Calculated properties

We ran LAK on r2SCAN geometries on an O atom (bonded to 2 In and 2 Zn; 3.90 Å from the defect) at interstitial H (charge +1; as a hydroxyl; nearest metals Zn at 2.4 Å, Zn at 2.6 Å, Zn at 2.6 Å, Zn at 2.6 Å and Zn at 2.7 Å) in amorphous oxide of In and Zn in the atomic ratio 1:2 (remark: such values missed their lab check; a learned potential made the glass; the structure isn't a minimum in HSE06) and found that its quadrupole coupling C_Q of ¹⁷O is 2.05 MHz.
When an O atom (bonded to 4 Zn; 3.04 Å from the defect) at an O vacancy holding one H (charge +1; as H on metal; the missing O was bonded to 1 Ga and 3 Zn; nearest metals Zn at 1.5 Å, Zn at 2.1 Å, Zn at 2.1 Å, Ga at 2.4 Å and Zn at 3.4 Å) in amorphous Ga-Zn oxide (Ga:Zn = 1:5) is calculated with r2SCAN meta-GGA (remark: such values missed their lab check; a learned potential made the glass), the quadrupole coupling C_Q of ¹⁷O is -3.59 MHz and the field-gradient asymmetry η is 0.53.
When an O atom (bonded to 1 In and 3 Zn at 1.94 to 2.33 Å) in amorphous InGaZnO4 (defect-free, quenched sample 1) is calculated with LAK on r2SCAN geometries (remark: such values missed their lab check; a learned potential made the glass), the quadrupole coupling C_Q of ¹⁷O is 3.50 MHz.
When an O atom (bonded to 2 In and 2 Ga at 1.87 to 2.48 Å) in amorphous oxide of In and Ga in the atomic ratio 1:1 (sample 1, generated by quenching, no defect introduced) is calculated with HSE06 on r2SCAN geometries (remark: such values missed their lab check; a learned potential made the glass), the quadrupole coupling C_Q of ¹⁷O is -3.29 MHz.
We ran LAK on r2SCAN geometries on an O atom (bonded to 1 Ga and 3 Zn at 1.86 to 2.09 Å) in a-In–Ga–Zn–O with cation ratio In:Ga:Zn = 1:3:6 (sample 1, generated by quenching, no defect introduced) (remark: such values missed their lab check; a learned potential made the glass) and found that its quadrupole coupling C_Q of ¹⁷O is -2.15 MHz.
When an O atom (bonded to 3 In; 2.40 Å from the defect) at interstitial H (charge +1; as a hydroxyl; nearest metals In at 2.6 Å, In at 2.6 Å, In at 2.8 Å, In at 2.8 Å and In at 3.5 Å) in amorphous In2O3 is calculated with r2SCAN meta-GGA (remark: such values missed their lab check; a learned potential made the glass), the quadrupole coupling C_Q of ¹⁷O is 3.39 MHz and the field-gradient asymmetry η is 0.11.
When an O atom (bonded to 3 In; 3.93 Å from the defect) at an O vacancy holding one H (charge -1; as H on metal; the missing O was bonded to 4 In; nearest metals In at 1.9 Å, In at 2.0 Å, In at 2.3 Å, In at 2.3 Å and Ga at 3.5 Å) in amorphous In-Ga-Zn oxide (In:Ga:Zn = 3:1:2) is calculated with HSE06 on r2SCAN geometries (remark: such values missed their lab check; a learned potential made the glass; metals trap two of the electrons, and in HSE06 such forms are almost never as stable as charge +1), the quadrupole coupling C_Q of ¹⁷O is 5.66 MHz.
We ran LAK on r2SCAN geometries on an O atom (bonded to 2 In and 2 Zn; 2.71 Å from the defect) at interstitial H (charge -1; as H on metal; nearest metals In at 1.8 Å, In at 2.0 Å, In at 2.9 Å, Zn at 3.0 Å and Zn at 3.0 Å) in a-In–Ga–Zn–O with cation ratio In:Ga:Zn = 1:1:2 (remark: such values missed their lab check; a learned potential made the glass; usually not the lowest form at this charge; includes a lasting rearrangement of the glass) and found that its quadrupole coupling C_Q of ¹⁷O is -2.78 MHz.